Within HSE, In2Sn2O7 (C2/m) is found to have a volumetric mass density of 5.857 g cm⁻³, an average nearest-neighbor distance ⟨dNN⟩ of 1.983 Å, a cell length a of 6.618 Å, a length of lattice vector b of 9.347 Å, a unit cell dimension c of 5.388 Å and a conventional unit cell angle β of 99.93 degrees.

Within r²SCAN+D3(BJ)-ATM, Sb(Te) (site 1 of 2) in Li2In2STe3 (C2) (1 in 12) is found to have a M_tot per cell of 1 μB and a highest spin magnetic moment among all atomic sites of 0.404 μB.

the Li3UO4(100) surface (I4/mmm) (8.9 Å film) was studied in HSE, where its highest spin magnetic moment among all atomic sites equals 1.081 μB.

the Mg6In2N(111) surface (Fm-3m) (10.2 Å film) was studied in DFT-LDA, where its electronic density of states near the Fermi level (within about 0.2 eV) equals 0.447 states/eV per atom.

the Cu6Zn5Al(010) surface (Cmmm) (18.9 Å film) was studied in HSE12s, where its electronic density of states near the Fermi level (within about 0.2 eV) equals 0.222 states/eV per atom.

Within SG4, S(N) (next to 4 Hf, 1 Nb and 1 W) in HfNb2WN2 (P4mm) (1 in 8) is found to have an electronic density of states near the Fermi level (within about 0.4 eV) of 0.669 states/eV per atom.

Ti3Sb (I4/mcm) was studied in r²SCAN, where its E_f equals -0.37 eV atom⁻¹.

Within r²SCAN+SOC, P(Se) (next to 6 Sn) in Ag4Sn2Se5 (P-1) (1 in 15) is found to have an electronic density of states near the Fermi level (within about 0.4 eV) of 0.463 states/eV per atom.

Hf2PdSi2 (Immm) was studied in SevenNet-l3i5 (machine-learned potential), where its Voigt–Reuss–Hill shear modulus equals 65.32 GPa, its isotropic Young's modulus in the Voigt–Reuss–Hill (VRH) scheme equals 173.1 GPa, its Poisson's ratio νH in the Hill approximation equals 0.325, its speed of sound (longitudinal, polycrystalline) equals 4.946 km s⁻¹, its polycrystalline shear wave velocity equals 2.517 km s⁻¹ and its θD from elastic constants equals 328.3 K.

Within HSE, Si(Al) in PtPdAl (Pnma) (1 in 8) is found to have an electronic density of states near the Fermi level (within about 0.4 eV) of 0.263 states/eV per atom.

Within rev-vdW-DF2, Ga2SeS (R3m) is found to have an atomic volume of 23.3 Å³/atom.

Within r²SCAN, the ScHf5C6(010) surface (C2/m) (4.9 Å film) is found to have a WF of 3.84 eV.

Within r²SCAN+SOC, LaPt4Ni (P-31m) is found to have an electronic density of states near the Fermi level (within about 0.4 eV) of 0.713 states/eV per atom.

Within PET-OMat-S (machine-learned potential), V(Sr)^{0} in Sr2Pt4PdGa3 (P-4m2) (30-atom cell, from the pure elements) is found to have an E_f of 3.37 eV.

A thin film exposing the (110) face of lanthanum dititanate (about 12 Å thick (on the ordered crystal's own axes), with Se for the outermost O) was studied in mBEEF, where its E_vac − E_VBM equals 6.69 eV.

Cs4RuO4 (I4/m) was studied in MACE-MPA-0 (machine-learned potential) (remark: not the ground state), where its bulk modulus K equals 20 GPa.